Computed values

PBEsol gives substitutional S on the P site (S_{P}) in hexagonal Ti2PBi (P63/mmc) (1-in-8 replacement) an average DOS within approximately ±0.4 eV of the Fermi level of 0.501 states/eV per atom.
AM05 gives substitutional Ge on the Sn site (Ge_{Sn}) (site 2 of 3) in orthorhombic MgLa2Sn8 (Cmmm) (1-in-24 replacement) an average DOS within approximately ±0.4 eV of the Fermi level of 0.527 states/eV per atom.
v2-sregTM gives substitutional Si on the Ga site (Si_{Ga}) (next to 4 N) in monoclinic Ga3AlN3As (Cm) (x_Si = 8.33%) an average DOS within approximately ±0.4 eV of the Fermi level of 0.092 states/eV per atom.
r2SCAN-L gives monoclinic PtAu3In2 (C2/m) an average DOS within approximately ±0.4 eV of the Fermi level of 0.331 states/eV per atom.
PBEsol gives a neutral Pd vacancy defect (Vac_{Pd}) in tetragonal ScPdGa5 (P4/mmm) (28-atom host supercell) an average DOS within approximately ±0.4 eV of the Fermi level of 0.348 states/eV per atom.
r²SCAN gives Au substituting for Pd (6-fold site) in LuPdAl (P31m) (1 in 9) an average DOS within approximately ±0.4 eV of the Fermi level of 0.562 states/eV per atom.
TM gives Ca2MgAl3 (R-3m) an average DOS within approximately ±0.4 eV of the Fermi level of 0.553 states/eV per atom.
r²SCAN gives Nb6Fe2CuNi (Fmm2) an average DOS within approximately ±0.4 eV of the Fermi level of 1.067 states/eV per atom and an energy of mixing ΔE_mix (reference states: Nb3FeCu and Nb3FeNi, both in space group Fmmm) of -0.077 meV per atom.